First-principles data

vitreous ZnSnO3, reaction Sn-O + HF → Sn-F + H-O of one molecule with one Sn-O bond, at one Sn–O bond, 2 Å long, picked to give a low transition state, the attacked Sn bound to 5 O and the leaving O bound to 2 Sn and 1 Zn at 126° and 132° to the bond, once reacted / r2SCAN+rVV10 (remark: a learned potential made the glass; the molecule falls apart with no barrier; the attacked bond doesn't fully break) / internuclear distance r between the attacked tin and the leaving oxygen: 2.14 Å / Sn(attacked)–F(molecule) distance: 2.10 Å / distance of the transferred hydrogen atom from the molecule's fluorine atom: 2.06 Å / O(leaving)–H(transferred) distance: 1.00 Å